First-principles data

CsSc6Se8 in P2/m by r²SCAN -> density 4.39 g/cm³, energy above competing phases 28 meV/atom, cohesive energy 4.89 eV/atom, states at Fermi level 0.34 per eV per atom
cubic As1 La3 Te3 in P2₁3 by GGA-PBEsol -> formation energy -1.6 eV per atom